DFT results

HSE06 run on O_i near the a-HfO2/a-Al2O3 interface, 1.7 Å into the amorphous Al2O3 from interface 1, bonded to 2 Al + 1 Hf at charge +2, bonded to 3 Al at charge -2 (remark: one site in one model; shallow levels aren't counted; includes a wider rearrangement of the stack; the defect moves or rebonds away from this site; its depth differs with its charge) finished: lowest-formation-energy charge state with the Fermi level at the valence band edge of amorphous HfO2 = 2 e, charge state of lowest formation energy at the conduction band minimum of amorphous HfO2 = -2 e